Computed values

breakdown of Rh(CH₃)(CO)₂ already adsorbed on rhodium (211) into Rh(CO)₂* and CH₃* by rev-vdW-DF2 => Rh-C distance in the transition state (breaking bond) 2.68 Å, magnitude of the transition state's imaginary frequency (rigid slab) 120 cm-1, net Bader charge on the adsorbate in the transition state -0.40 e, zero-point correction to the forward barrier -0.03 eV